Formula & Case & Theory & Result \\
\hline
reaction intermediate for cleavage of the In–N bond in InF2(H2O)-NHIn(OH)2(H2O) (InN cluster model) by HF in aqueous solution & 3 further explicit waters, etchant at 1 mol/L, a path on which the metal first binds the new group; at this point: with the bond whole and a new group other than water on the metal & B3LYP-D4/C-PCM & interatomic distance r(In-N) for the bond to the departing group 2.194 Å \\
TS2 structure for aqueous-phase In–N scission of InF2(H2O)-NHIn(OH)2(H2O) (a molecular model of InN) by the HF2⁻ anion & 3 further explicit waters, etchant at 1 mol/L, a path on which the metal first binds the new group; at this point: In-N breaks and H transfer & B3LYP-D4/C-PCM & interatomic distance r(In-N) for the bond to the departing group 2.938 Å; imaginary frequency magnitude 152 1/cm \\
InCl2(H2O)-NHIn(OH)2(H2O) (InN cluster model) + F⁻ at TS1 of aqueous In-N bond cleavage & 3 further explicit waters, etchant at 1 mol/L, a path on which the metal first binds the new group; at this point: In-F forms & B3LYP-D4/C-PCM & interatomic distance r(In-N) for the bond to the departing group 2.183 Å; imaginary frequency magnitude 70 1/cm; d(In–F) of the forming bond 2.847 Å; ∠(incoming group···central atom–leaving group) 73 deg \\